Computed values

| Compound | Case | Method | WBI(Cu–Br) | Cu–Ow Wiberg bond index (min) | Cu–H₂O Wiberg bond order (highest value) |
|---|---|---|---|---|---|
| aqueous [CuBr(H2O)4]⁺ ion | square pyramidal, doublet | ωB97M-V/SMD//B3LYP-D4 with no outer waters | 0.41 | 0.07 | 0.18 |